We ran DFT-PBEsol on Y4Ga2Al (R-3m) (on the lattice of Ca4Ga2Al) (remark: doubtful) and found that its phonon resistivity ρph perpendicular to c at T = 300 K is 232.5 μΩ·cm, its ρc (phonon-limited, 300 K) is 163.7 μΩ·cm, its electron-phonon mass enhancement parameter λ is 0.599 and its electron mean free path λ (300 K) is 1.634 nm.
We ran DFT (r2SCAN) on Y2Rh3Si (R-3m) and found that its phonon resistivity ρph perpendicular to c at T = 300 K is 37.66 μΩ·cm, its ρc (phonon-limited, 300 K) is 15.44 μΩ·cm, its electron-phonon mass enhancement parameter λ is 0.465 and its electron mean free path λ (300 K) is 6.140 nm.
We ran DFT (r2SCAN) on trigonal RuPt (P-3m1) and found that its phonon resistivity ρph perpendicular to c at T = 300 K is 12.56 μΩ·cm, its ρc (phonon-limited, 300 K) is 25.93 μΩ·cm, its electron-phonon mass enhancement parameter λ is 0.694 and its electron mean free path λ (300 K) is 4.258 nm.
When tetragonal ZnNiP (I4/mmm) is calculated with DFT (r2SCAN), the phonon resistivity ρph perpendicular to c at T = 300 K is 9.004 μΩ·cm, the ρc (phonon-limited, 300 K) is 32.39 μΩ·cm, the electron-phonon mass enhancement parameter λ is 0.202 and the electron mean free path λ (300 K) is 14.80 nm.